Calculated properties

Formula  Space group  System  Method  ΔE_f [eV]
trigonal HfZrTiN3  P3m1  neutral nitrogen-site vacancy (next to 3 Hf and 3 Ti), supercell size: 24 atoms, reference: pure elements  PET-OMAD-S (machine-learned potential)  3.15